compound; theory; remark; result
H_i in a-In-Ga-Zn-O (In:Ga:Zn = 2:1:2); HISS; "a learned potential made the glass; not checked against measurements"; standard deviation across samples of the (+1/-1) charge transition level, using the most stable site for each charge state (hydride only for charge -1) 0.09 eV
H interstitial in low-density amorphous InGaZnO4 (4.75 g/cm³); HSE06 hybrid DFT; "a learned potential made the glass; not checked against measurements; the RPA puts such levels lower in energy"; "standard deviation across samples of the (+1/-1) charge transition level, using the most stable site for each charge state (hydride only for charge -1) 0.13 eV; standard deviation over samples of the +1/-1 transition level, between each charge's most stable site 0.13 eV"
H_i in a-In-Ga-Zn-O (In:Ga:Zn = 5:1:3); DD-PBE0; "a learned potential made the glass; not checked against measurements"; standard deviation across samples of the (+1/-1) charge transition level, using the most stable site for each charge state (hydride only for charge -1) 0.17 eV
an O vacancy in amorphous In-Ga-Zn oxide (In:Ga:Zn = 10:1:1); r2SCAN meta-GGA; "a learned potential made the glass; not checked against measurements; the RPA puts such levels lower in energy; some of its traps are shallow in r2SCAN, and may ionise in a larger cell"; standard deviation over samples of the +2/0 transition level, between each charge's most stable site 0.14 eV
interstitial hydrogen in amorphous indium gallium oxide (In:Ga = 1:1); DD-PBE0; "a learned potential made the glass; not checked against measurements; some of its traps are shallow in r2SCAN, and may ionise in a larger cell"; standard deviation over samples of the +1/-1 transition level, between each charge's most stable site 0.21 eV
interstitial hydrogen in amorphous indium zinc oxide (In:Zn = 1:2); DD-PBE0; "a learned potential made the glass; not checked against measurements"; standard deviation across samples of the (+1/-1) charge transition level, using the most stable site for each charge state (hydride only for charge -1) 0.09 eV
interstitial H in amorphous Ga-Zn oxide (Ga:Zn = 1:5); r2SCAN meta-GGA; "a learned potential made the glass; not checked against measurements; the RPA puts such levels lower in energy; some of its traps are shallow in r2SCAN, and may ionise in a larger cell"; standard deviation over samples of the +1/-1 transition level, between each charge's most stable site 0.10 eV
H_i in a-In-Ga-Zn-O (In:Ga:Zn = 1:3:6); HSE06 (relaxed in HSE06); "a learned potential made the glass; not checked against measurements; the RPA puts such levels lower in energy; some of its traps are shallow in r2SCAN, and may ionise in a larger cell"; standard deviation over samples of the +1/-1 transition level, between each charge's most stable site 0.25 eV
V_O in a-In-Ga-Zn-O (In:Ga:Zn = 4:1:1); HSE06 (relaxed in HSE06); "a learned potential made the glass; not checked against measurements; the RPA puts such levels lower in energy; some of its traps are shallow in r2SCAN, and may ionise in a larger cell"; standard deviation over samples of the +2/0 transition level, between each charge's most stable site 0.17 eV
interstitial H in amorphous In-Ga-Zn oxide (In:Ga:Zn = 2:1:1); HISS; "a learned potential made the glass; not checked against measurements"; standard deviation across samples of the (+1/-1) charge transition level, using the most stable site for each charge state (hydride only for charge -1) 0.13 eV
O-vacancy defect in an a-In-Zn-O film composition of In:Zn = 1:3 (atomic); HSE06 hybrid DFT; "a learned potential made the glass; not checked against measurements; the RPA puts such levels lower in energy; some of its traps are shallow in r2SCAN, and may ionise in a larger cell"; standard deviation over samples of the +2/0 transition level, between each charge's most stable site 0.18 eV
interstitial H in amorphous In-Ga-Zn oxide (In:Ga:Zn = 3:1:1); HSE06 hybrid DFT; "a learned potential made the glass; not checked against measurements; the RPA puts such levels lower in energy; some of its traps are shallow in r2SCAN, and may ionise in a larger cell"; standard deviation over samples of the +1/-1 transition level, between each charge's most stable site 0.13 eV
V_O in a-In-Ga-Zn-O (In:Ga:Zn = 1:1:4); r2SCAN meta-GGA; "a learned potential made the glass; not checked against measurements; the RPA puts such levels lower in energy"; standard deviation over samples of the +2/0 transition level, between each charge's most stable site 0.13 eV
interstitial hydrogen in amorphous indium zinc oxide (In:Zn = 1:5); r2SCAN meta-GGA; "a learned potential made the glass; not checked against measurements; the RPA puts such levels lower in energy"; standard deviation across samples of the (+1/-1) charge transition level, using the most stable site for each charge state (hydride only for charge -1) 0.17 eV
interstitial H in amorphous Ga-Zn oxide (Ga:Zn = 1:2); HSE06 (relaxed in HSE06); "a learned potential made the glass; not checked against measurements; the RPA puts such levels lower in energy"; "standard deviation across samples of the (+1/-1) charge transition level, using the most stable site for each charge state (hydride only for charge -1) 0.22 eV; standard deviation over samples of the +1/-1 transition level, between each charge's most stable site 0.21 eV"
interstitial H in amorphous In-Ga-Zn oxide (In:Ga:Zn = 1:1:2); r2SCAN meta-GGA; "a learned potential made the glass; not checked against measurements; the RPA puts such levels lower in energy"; standard deviation across samples of the (+1/-1) charge transition level, using the most stable site for each charge state (hydride only for charge -1) 0.13 eV